DFT results

monoclinic SrSc7In8Te16 [C2/m]
functional: r2SCAN
shear modulus: 23 GPa
Young's modulus: 56 GPa

tetragonal NaMg3Ga3Te8 [P-4]
functional: r2SCAN
shear modulus: 12 GPa
Young's modulus: 33 GPa

hexagonal Ti5Si3N [P63/mcm]
functional: r2SCAN
shear modulus: 130 GPa
Young's modulus: 312 GPa

orthorhombic MnAs2 [Pnnm]
functional: r2SCAN
shear modulus: 49 GPa
Young's modulus: 119 GPa

GdMg11FeSi11O36 [Pm]
functional: r2SCAN
shear modulus: 111 GPa
Young's modulus: 284 GPa

rhombohedral Sc3Mg2Zr2Nb4Al9 [R3m]
functional: r2SCAN
shear modulus: 82 GPa
Young's modulus: 197 GPa

orthorhombic Cs2ZrSnTe4 [Pbcm]
functional: r²SCAN+rVV10
shear modulus: 17 GPa
Young's modulus: 44 GPa

cubic TlTaO3 [Pm-3m]
functional: PBEsol
shear modulus: 110 GPa
Young's modulus: 281 GPa

SmCuPb [P63mc]
functional: r2SCAN
shear modulus: 48 GPa
Young's modulus: 119 GPa

monoclinic Co7Ge [C2/m]
functional: r2SCAN
shear modulus: 86 GPa
Young's modulus: 225 GPa

tetragonal Mo23Rh4Al3 [P4/mmm]
functional: r2SCAN
shear modulus: 113 GPa
Young's modulus: 295 GPa

monoclinic Nb6C5 [C2/m]
functional: r2SCAN
shear modulus: 169 GPa
Young's modulus: 412 GPa

tetragonal RbGa3 [I-4m2]
functional: r²SCAN+rVV10
shear modulus: 30 GPa
Young's modulus: 72 GPa

cubic Ta4Co2N [Fd-3m]
functional: r2SCAN
shear modulus: 121 GPa
Young's modulus: 314 GPa

orthorhombic Ni7Pd2 [Immm]
functional: r2SCAN
shear modulus: 89 GPa
Young's modulus: 231 GPa

La2Zr2O5SeS [Cmcm]
functional: r2SCAN
shear modulus: 51 GPa
Young's modulus: 135 GPa

orthorhombic Ta6PdPo [Cmcm]
functional: r2SCAN
shear modulus: 40 GPa
Young's modulus: 109 GPa

hexagonal HfC [P63/mmc]
functional: r2SCAN
shear modulus: 82 GPa
Young's modulus: 216 GPa
expt.: HfC (Fm-3m): Young's modulus = 410 GPa (ceramic); HfC (rock salt, Fm-3m): shear modulus = 179 GPa

monoclinic SrLa2IrO6 [P21/c]
functional: r2SCAN
shear modulus: 41 GPa
Young's modulus: 112 GPa

orthorhombic MnHfO3 [Ibca]
functional: r²SCAN+U
shear modulus: 68 GPa
Young's modulus: 179 GPa

hexagonal Mn2CoAs3 [P63/mmc]
functional: r2SCAN
shear modulus: 51 GPa
Young's modulus: 130 GPa

monoclinic Cs3Na2Ti8O18 [Pm]
functional: r2SCAN
shear modulus: 23 GPa
Young's modulus: 63 GPa

monoclinic CsSc2Zr2N5 [P21/m]
functional: r2SCAN
shear modulus: 41 GPa
Young's modulus: 97 GPa

monoclinic Nd2Te3O12 [C2/c]
functional: r2SCAN
shear modulus: 44 GPa
Young's modulus: 114 GPa

rhombohedral ZrV4O12 [R-3]
functional: r²SCAN+U
shear modulus: 24 GPa
Young's modulus: 57 GPa

monoclinic Sc3Mg12Si [P21/m]
functional: r2SCAN
shear modulus: 21 GPa
Young's modulus: 54 GPa

chalcopyrite LiInTe2 [I-42d]
functional: r²SCAN+rVV10
shear modulus: 12 GPa
Young's modulus: 30 GPa

trigonal Co2PdO4 [P-3m1]
functional: r2SCAN
shear modulus: 46 GPa
Young's modulus: 118 GPa

rhombohedral Sc2SbTe [R-3m]
functional: r2SCAN
shear modulus: 40 GPa
Young's modulus: 101 GPa

triclinic SrYMgTaO6 [P-1]
functional: r2SCAN
shear modulus: 85 GPa
Young's modulus: 216 GPa

tetragonal BaMgGa [P4/nmm]
functional: r2SCAN
shear modulus: 17 GPa
Young's modulus: 42 GPa

orthorhombic Sr7Mn6O18(O2) [Amm2]
functional: r2SCAN
shear modulus: 42 GPa
Young's modulus: 108 GPa